formula	symmetry	case	method	remark	result
4H-SiC	-	S atom occupying a Si lattice site, at a cubic (k) Si lattice site, total spin moment 1 μB in the -1 charge state and 0 μB in the -2 charge state	DD-r2SCAN + one-dimensional multiphonon theory with HSE06 coupling	such values missed their lab check badly, and real capture can be far faster	electron trapping cross-section at 300 K, direct multiphonon mechanism, trap charge -1 before capture 7.2e-17 cm²
monoclinic HfO2	-	Ag atom occupying a Hf lattice site, μ_tot(q = +1) = 0 μB, μ_tot(q = 0) = 1 μB	DD-r2SCAN + one-dimensional multiphonon theory with HSE06 coupling	one charge is never the lowest (negative U); the carrier changes its orbital on the way; one vibration describes it poorly; from an extrapolated curve; other routes probably dominate; such values missed their lab check badly, and real capture can be far faster	electron trapping cross-section at 300 K, direct multiphonon mechanism, trap charge +1 before capture 1.7e-18 cm²
Si	-	N on a lattice site, μ_tot(q = 0) = 1 μB, μ_tot(q = -1) = 0 μB	HISS + one-dimensional multiphonon theory with HSE06 coupling	such values missed their lab check badly, and real capture can be far faster	electron trapping cross-section at 300 K, direct multiphonon mechanism, trap charge 0 before capture 3.9e-14 cm²
beta-Si3N4	P63/m	interstitial Ir, net spin 1 μB at charge -2 and 0 μB at charge -3, in a metastable form at charge -2	HISS + one-dimensional multiphonon theory with HSE06 coupling	one charge is never the lowest (negative U); the carrier changes its orbital on the way; the repulsion is overstated; depends on where the coupling is taken; such values missed their lab check badly, and real capture can be far faster	electron trapping cross-section at 300 K, direct multiphonon mechanism, trap charge -2 before capture 1.9e-22 cm²
wurtzite GaN	P63mc	vacancy of Ga next to interstitial H, net spin 1 μB at charge -1 and 0 μB at charge -2	DD-r2SCAN + one-dimensional multiphonon theory with HSE06 coupling	other routes probably dominate; depends on where the coupling is taken; such values missed their lab check badly, and real capture can be far faster	electron trapping cross-section at 300 K, direct multiphonon mechanism, trap charge -1 before capture 5.1e-22 cm²
InGaZnO4	P2/m	Li atom occupying a Zn lattice site adjacent to an In vacancy, cations ordered, In site, first shell of 6 O with mean distance 2.19 Å, m_tot = 2 μB at q = -2 and 1 μB at q = -3	HSE06 + one-dimensional multiphonon theory	one charge is never the lowest (negative U); the pair isn't bound at some charges; from an extrapolated curve; such values missed their lab check badly, and real capture can be far faster	electron trapping cross-section at 300 K, direct multiphonon mechanism, trap charge -2 before capture 2.4e-19 cm²; electron trapping cross-section at 150 K, direct multiphonon mechanism, trap charge -2 before capture 2.7e-20 cm²; electron trapping cross-section at 450 K, direct multiphonon mechanism, trap charge -2 before capture 6.2e-19 cm²; electron trapping coefficient at 300 K via direct multiphonon emission, trap charge state -2 prior to capture 5.5e-12 cm³/s; activation energy of the electron capture cross-section near 300 K, charge state -2 0.07 eV
low quartz (SiO2)	-	F atom occupying an O lattice site, μ_tot(q = +1) = 0 μB, μ_tot(q = 0) = 1 μB	HSE06 + one-dimensional multiphonon theory	one charge is never the lowest (negative U); one vibration describes it poorly; such values missed their lab check badly, and real capture can be far faster	direct non-radiative multiphonon capture cross-section for holes at 300 K, defect initially in charge state 0 1.7e-24 cm²; direct non-radiative multiphonon capture cross-section for holes at 450 K, defect initially in charge state 0 7.9e-24 cm²; direct multiphonon rate coefficient for hole capture at T = 300 K into the defect with initial charge q = 0 9.7e-18 cm³/s; Ea of the hole-capture cross-section σp(T) around 300 K (initial charge state q = 0) 0.07 eV